Simulation summary

* α-Al2O3 (space group R-3c), C on Al's site next to Si on Al's site, charge -1, spin 1/2, about C1 symmetry, nucleus: O with 1 C at 1.41 Å and 2 Al at 1.83 to 2.10 Å, 1.41 Å from the atom with the most spin: PBEsol on HSE06 geometries isotropic part of the ¹⁷O hyperfine tensor -13.2 MHz, anisotropic part b of the ¹⁷O hyperfine interaction (A∥ = a_iso + 2b) -14.2 MHz, CQ(¹⁷O) -7.67 MHz, atomic spin population (Voronoi partitioning) 0.080 electrons
* monoclinic hafnium oxide (space group P21/c, monoclinic), calcium-carbon pair (Ca_Hf–C_O), charge -1, spin 1/2, on the O site with 3 Hf at a mean 2.08 Å, about C1 symmetry, nucleus: O with 4 Hf at 2.11 to 2.23 Å, 2.69 Å from the atom with the most spin: HSE06 isotropic part of the ¹⁷O hyperfine tensor -6.00 MHz, anisotropic part b of the ¹⁷O hyperfine interaction (A∥ = a_iso + 2b) -1.95 MHz, CQ(¹⁷O) -0.90 MHz, nuclear quadrupole coupling asymmetry η 0.54, atomic spin population (Voronoi partitioning) 0.013 electrons, integrated s spin density inside the atomic PAW sphere 0.001 electrons
* HfZrO4 (space group Pc), Y on Hf's site next to interstitial H, polar orthorhombic phase, Hf and Zr in alternate (001) planes, charge -1, spin 1/2, about C1 symmetry, nucleus: O with 2 Zr at 2.11 to 2.30 Å and 2 Hf at 2.13 to 2.20 Å, 2.3 Å from the atom with the most spin: DD-PBE0 on HSE06 geometries (remark: this charge is never the stable one) isotropic part of the ¹⁷O hyperfine tensor -7.18 MHz, anisotropic part b of the ¹⁷O hyperfine interaction (A∥ = a_iso + 2b) -3.19 MHz, CQ(¹⁷O) -1.14 MHz, atomic spin population (Voronoi partitioning) 0.032 electrons
* monoclinic ZrO2 (space group P21/c), C on O's site next to Ge on Zr's site, charge -1, spin 1/2, on the O site with 4 Zr at a mean 2.21 Å, about C1 symmetry, nucleus: O with 3 Zr at 2.04 to 2.15 Å, 2.71 Å from the atom with the most spin: PBEsol on HSE06 geometries (remark: this charge is never the stable one) isotropic part of the ¹⁷O hyperfine tensor -7.30 MHz, anisotropic part b of the ¹⁷O hyperfine interaction (A∥ = a_iso + 2b) -2.99 MHz, CQ(¹⁷O) -1.13 MHz, atomic spin population (Voronoi partitioning) 0.020 electrons